Formula & Space group & Case & Method & Remark & Computed band-gap energy [eV] & measured \\
\hline
SrGa2O4 & C2 & - & HSE06 hybrid DFT & - & 4.70 & SrGa2O4 (phase not stated): optical gap 4.7 eV (optical absorption) \\
Sn2O3 & C2/m & +2% biaxial strain in the (001) plane & evGW0@r2SCAN & - & 2.71 & - \\
Cs2MgPbTe4 & I-42m & - & HSE06 hybrid DFT & - & 1.07 & - \\
SrMg$_{4}$ & Fmmm, #69 & - & BEEF-vdW & - & 0.00 & - \\
Zr$_{4}$CoPd & P4/mmm, #123 & on the lattice of Ti4CoPd & PBEsol+DMFT & - & 0.00 & - \\
LiHg$_{2}$BSe$_{4}$ & I$\bar{4}$, #82 & - & PBE0 & - & 2.28 & - \\
Fe$_{3}$S$_{4}$ & Fd$\bar{3}$m, #227 & - & HSE12 & doubtful & 0.00 & - \\
B$_{2}$NP & P3m1, #156 & - & LDA (VWN) & - & 0.22 & - \\
CaMg$_{2}$Te$_{3}$ & Immm, #71 & - & HSE06 hybrid DFT & - & 1.66 & - \\
Pt5Rh & P-62m & - & HSE06 hybrid DFT & - & 0.00 & - \\
NaAg$_{2}$InCl$_{6}$ & R3, #146 & -3% biaxial strain in the (0001) plane & HISS & - & 3.97 & - \\
ordered BaS$_{0.75}$Te$_{0.25}$ & Pmmm, #47 & - & HSE06 hybrid DFT & - & 2.59 & - \\
Be3Cd5S8 & R3m & - & DFT (PBEsol) & - & 1.55 & - \\
AgAuSn8 & C222 & -1% biaxial strain in the (100) plane & HSE06 hybrid DFT & - & 0.00 & - \\
CaY2Pt3 & P4/mmm & on the lattice of CaSc2Pt3 & WC & - & 0.00 & - \\
ordered Hg$_{0.25}$Zn$_{0.5}$Cd$_{0.25}$S$_{0.25}$Se$_{0.75}$ & Cm, #8 & +1.5% biaxial strain in the (001) plane & HSE06 hybrid DFT & - & 1.31 & - \\